First-principles data

Compound, System, Functional, Remark, Mean length of the Y atom's bonds to the host (in an adatom's place) [Å], Mean length of the Y atom's bonds to the host (in the top atomic layer (a site that bears an adatom)) [Å], Mean length of the Y atom's bonds to the host (in the top atomic layer (a threefold site)) [Å], Mean length of the Y atom's bonds to the host (in the third atomic layer) [Å], Mean length of the Y atom's bonds to the host (in the fifth atomic layer) [Å]
clean (0001) face of AlN in the (2×2) aluminum-adatom phase, "neutral Y atom on Al's site, 1.00 nm² cell", r²SCAN+rVV10, includes a rearrangement of the surface, 2.97, 2.48, 2.30, 2.21, 2.19